Calculated properties

PBEsol+DMFT gives a (100)-oriented surface of Cu4Ni3 [C2/m] (film thickness 5.4 Å) a theoretical energy band gap of 0.00 eV.